{"formula": "CoNiAl2", "sg": "No. 123", "xc": "PBEsol", "remark": "without LO-TO splitting", "highest zone-center phonon frequency [cm⁻¹]": 387}
{"formula": "CsNa2As", "sg": "No. 59", "xc": "PBEsol", "remark": "without LO-TO splitting", "highest zone-center phonon frequency [cm⁻¹]": 209}
{"formula": "ZrCoNi", "sg": "No. 63", "xc": "HISS", "remark": "without LO-TO splitting", "highest zone-center phonon frequency [cm⁻¹]": 295}
{"formula": "CoNiIn6", "sg": "No. 123", "xc": "PET-OMat-S (machine-learned potential)", "remark": "without LO-TO splitting", "highest zone-center phonon frequency [cm⁻¹]": 159}
{"formula": "KNaPH", "sg": "No. 156", "xc": "PBEsol", "remark": "without LO-TO splitting", "highest zone-center phonon frequency [cm⁻¹]": 2104}
{"formula": "Cu7Pb", "sg": "No. 139", "xc": "r2SCAN", "remark": "without LO-TO splitting", "highest zone-center phonon frequency [cm⁻¹]": 226}
{"formula": "Ag2InGaTe4", "sg": "No. 121", "xc": "PBEsol", "remark": "without LO-TO splitting", "highest zone-center phonon frequency [cm⁻¹]": 206}
{"formula": "InGaAl3Sb5", "sg": "No. 8", "xc": "PET-OMat-S+D3(BJ) (machine-learned potential)", "remark": "without LO-TO splitting", "highest zone-center phonon frequency [cm⁻¹]": 322}
{"formula": "WAs2", "sg": "I4/mcm", "xc": "rev-vdW-DF2", "remark": "without LO-TO splitting", "highest zone-center phonon frequency [cm⁻¹]": 246}
{"formula": "Zr3TaGa2", "sg": "No. 164", "xc": "PET-OMat-S (machine-learned potential)", "remark": "without LO-TO splitting", "highest zone-center phonon frequency [cm⁻¹]": 221}
{"formula": "Ge7Si", "sg": "No. 115", "xc": "rev-vdW-DF2", "remark": "without LO-TO splitting", "highest zone-center phonon frequency [cm⁻¹]": 369}
{"formula": "Zn2HgS2Te", "sg": "No. 8", "xc": "Stillinger-Weber (force field)", "remark": "without LO-TO splitting", "highest zone-center phonon frequency [cm⁻¹]": 439}
{"formula": "Al5P2Sb3", "sg": "Imm2", "xc": "MACE-MPA-0 (machine-learned potential)", "remark": "without LO-TO splitting", "highest zone-center phonon frequency [cm⁻¹]": 387}
{"formula": "CoPd4Ni2Ag", "sg": "No. 99", "xc": "EAM (force field)", "remark": "without LO-TO splitting", "highest zone-center phonon frequency [cm⁻¹]": 251}
{"formula": "LaScO", "sg": "P4/nmm", "xc": "PBEsol", "remark": "without LO-TO splitting", "highest zone-center phonon frequency [cm⁻¹]": 406}
{"formula": "Ta8Li", "sg": "No. 139", "xc": "PET-OMAD-S (machine-learned potential)", "remark": "without LO-TO splitting", "highest zone-center phonon frequency [cm⁻¹]": 473}
{"formula": "AgSn2Se3", "sg": "No. 71", "xc": "SevenNet-0 (machine-learned potential)", "remark": "without LO-TO splitting", "highest zone-center phonon frequency [cm⁻¹]": 125}
{"formula": "BaNbP2", "sg": "No. 166", "xc": "PBEsol", "remark": "without LO-TO splitting", "highest zone-center phonon frequency [cm⁻¹]": 347}
{"formula": "Pt2NiCuAl6", "sg": "No. 38", "xc": "PET-OMat-S (machine-learned potential)", "remark": "without LO-TO splitting", "highest zone-center phonon frequency [cm⁻¹]": 392}
{"formula": "Ta5Au3", "sg": "P4/mmm", "xc": "MACE-MPA-0 (machine-learned potential)", "remark": "without LO-TO splitting", "highest zone-center phonon frequency [cm⁻¹]": 129}
{"formula": "C18H10Br2N2O4", "sg": "No. 14", "case": "at 0.5 GPa", "xc": "PET-MAD-S 1.6+D3(BJ) (machine-learned potential)", "remark": "doubtful: the cell's symmetry or starting geometry may have kept it from a lower structure; without LO-TO splitting", "highest zone-center phonon frequency [cm⁻¹]": 3201}
{"formula": "BaIrGa2", "sg": "No. 65", "xc": "SevenNet-0 (machine-learned potential)", "remark": "without LO-TO splitting", "highest zone-center phonon frequency [cm⁻¹]": 194}
{"formula": "Ba2LiAg3Sn4", "sg": "No. 115", "xc": "PET-OMat-S (machine-learned potential)", "remark": "without LO-TO splitting", "highest zone-center phonon frequency [cm⁻¹]": 290}
{"formula": "Nb6W", "sg": "R-3", "xc": "GFN1-xTB (tight binding)", "remark": "without LO-TO splitting", "highest zone-center phonon frequency [cm⁻¹]": 192}